First-principles data

Crystal & Method & Remark & Result \\
\hline
gas-phase ligand exchange Mo(CH2CHCH2)Cp(CO)2 + SiH3N(CH3)2 → Mo(N(CH3)2)Cp(CO)2 + SiH3CH2CHCH2 & ωB97X-D3(BJ) & - & Δ$_{r}$S(298 K, 1 bar) 20.1 J/(mol K); zero-point energy difference (products minus reactants) -4.8 kJ/mol \\
gas-phase ligand exchange Ni(EtCp)2 + Al(CH3)3 → Ni(EtCp)(CH3) + Al(EtCp)(CH3)2 & ωB97X-D3(BJ) & - & Δ$_{r}$S(298 K, 1 bar) 18.4 J/(mol K); zero-point energy difference (products minus reactants) 2.4 kJ/mol \\
the gas-phase reaction MoI4 + NH3 → MoI3(NH2) + HI & PBE0-D3(BJ) & not checked against measurements & ΔS$_{rxn}$ at 298 K and 1 bar 21 J/(mol K) \\
the gas-phase insertion TiCl4 + SiHCl → Ti(SiHCl2)Cl3 & ωB97X-D3(BJ) & - & Δ$_{r}$S(298 K, 1 bar) -150.2 J/(mol K); zero-point energy difference (products minus reactants) 9.5 kJ/mol \\